Calculated properties

ordered Ge0.625Si0.375 (P3m1), uniaxial strain ε = -0.5% along [11-20] / DFT (PBE) / strain energy 0.252 meV/atom / uniaxial normal stress (compression negative) -0.688 GPa
Al4Ni2CoRu (R-3m), +1.6% biaxial (0001) strain at constant perpendicular cell length / DFT-LDA / N(E) within ~0.2 eV of EF 0.695 states/eV per atom / highest spin moment of any atom 0.003 μ_B
Nb2MoN3 (Immm) / DFT (PBEsol) (remark: doubtful: it includes the strain energy of another functional's geometry) / formation enthalpy -1.07 eV per atom
germanium(II) fluoride (Pnma) / PET-MAD-S 1.6 (machine-learned potential) (remark: doubtful: it includes the strain energy of another functional's geometry) / formation enthalpy -2.18 eV per atom; vs measured: GeF2 (P212121): formation enthalpy -157.35 kcal/mol (298 K)
K2SeBr6 (Fm-3m), +1% uniaxial strain along [111] / PBE+D3 (remark: doubtful) / direction-averaged hole mass mh (harmonic mean) 1.067 m_0
PbSrPI (Pmm2) / DFT (PBE) (remark: without LO-TO splitting) / ω_max(Γ) 259 cm-1
Mn2Ag2TeO6 (C2/m) / PBE+U / atomic volume 15.5 A^3/atom
MnCdSe2 (Cm) / rev-vdW-DF2+U / calculated bandgap 1.29 eV